Crystal, Space group, Case, Theory, Photoluminescence peak energy for radiative recombination of a conduction-band electron with the defect in charge state 0 [eV]
ordered Hf₀.₅Zr₀.₅O₂, "P1̄, No. 2", substitutional Al on the Hf site (Al(Hf)), r2SCAN with HSE06 band edges, 3.06